First-principles data

Within hybrid DFT (HSE06), a dangling bond on a Ga atom bonded to three N, with H added, near the interface of SiO2 on GaN(1-100) (z = 0.7 Å into GaN, with z = 0 at interface 2) (remark: one site in one model; shallow levels aren't counted; a lower structure may be missing; a form with H as a separate proton is probably lower) is found to have a charge state with the lowest formation energy at every Fermi level in the GaN gap of 0.00 e. Within DFT (r2SCAN), an N dangling bond (backed by three Ga) with S in place of the N near the interface of Si3N4 on the polar faces of GaN (1.1 Å into the GaN from interface 2, the N face, (000-1), of GaN against Si3N4) (remark: one site in one model; shallow levels aren't counted) is found to have a charge state with the lowest formation energy at every Fermi level in the GaN gap of 0.00 e.